DFT results

| crystal | space group | theory | remark | result |
|---|---|---|---|---|
| NaCaMgAlS4 | Pc | r2SCAN, for one domain at 0 K | relaxed again to a b axis 15% shorter than its try's | size of the longitudinal piezoelectric coefficient d along c 33.4 pC/N |
| MgCuAgGeTe4 | I-4, tetragonal | DFT (r2SCAN) | - | shear modulus 17 GPa; Young's modulus 46 GPa |
| rhombohedral perovskite CuLaO3 (11-20) | - | DFT (r2SCAN) | - | surface energy 1.20 J/m2 |
| AlTlO2 | R32, rhombohedral | r2SCAN+rVV10 | - | change of the mean refractive index with pressure 9.94 10⁻³ per GPa; largest stress-optic coefficient 16.1 per TPa; largest acousto-optic figure of merit for longitudinal sound 21.34 10⁻¹⁵ s³/kg; largest Brillouin figure n⁷p²/ρv 261.2 10⁻⁹ m² s/kg |
| Sn3Ge4Si | Pmn2_1, orthorhombic | Boltzmann equation in r2SCAN+rVV10 | - | share of the lattice thermal conductivity that is tunnelling between modes at 300 K by the Boltzmann equation in r2SCAN 0.00 %; mean width of the phonons, as a share of their frequency, at 300 K by the Boltzmann equation in r2SCAN 0.40 % |
| NiMg7O8 | P4/mmm, tetragonal | r2SCAN+U | without scattering by spins | lattice thermal conductivity along a at 300 K by the Boltzmann equation in r2SCAN+U 35.50 W/(m K); lattice thermal conductivity along b at 300 K by the Boltzmann equation in r2SCAN+U 35.50 W/(m K); lattice thermal conductivity along c at 300 K by the Boltzmann equation in r2SCAN+U 33.93 W/(m K); lattice thermal conductivity in its best direction at 300 K by the Boltzmann equation in r2SCAN+U 35.50 W/(m K); mean lattice thermal conductivity with one isotope of each element at 300 K by the Boltzmann equation in r2SCAN+U 36.85 W/(m K) |
| Ta2Ge | Pnma | DFT (r2SCAN) | - | bulk modulus 209 GPa |
| Hf2Th2P2O5 | I4/mmm, tetragonal | DFT (r2SCAN) | - | magnetic moment 0.00 μB/atom |